Computed values

| crystal | case | functional | remark | log10 of the uptake rate on W(110) over that on SiO2 (150 °C) |
|---|---|---|---|---|
| clean W(110) compared with amorphous SiO$_{2}$ with an OH density of 4.1 nm⁻² | initial uptake of (cyclopentadienyl)tris(dimethylamido)hafnium after the inhibitor HCOOH (100 Pa; a layer with a one-molecule gap in each cell wherever it stays), precursor pressure of 10 Pa | transition-state theory on rev-vdW-DF2//r2SCAN+rVV10 (no better than guessing on published processes) | this method missed its lab check on sticking probabilities; first steps on ideal surfaces, not a film's selectivity; one patch of a glass that a learned potential made; the slab has a lower form; this approach missed its lab check on selectivity; uptake on SiO2 is rough; uptake on W(110) is rough | -12.1 |